DFT results

Cr3RhB3 in Cmcm was studied in DFT-r2SCAN, where its mean Bader basin volume (Cr) equals 9.5 Å³, its mean Bader basin volume (Rh) equals 15.1 Å³ and its mean Bader basin volume (B) equals 8.3 Å³.
Within r²SCAN+U+rVV10, KInVCl6 in P-31c is found to have an electron density of states mass of 1.1 m_e, an effective density of conduction states at 300 K of 3e+19 per cm³, a distance to the next conduction band of its spin of 0.03 eV, a hole mass of 39 m_e, a hole density of states mass of 16 m_e and an effective density of valence states at 300 K of 1.6e+21 per cm³.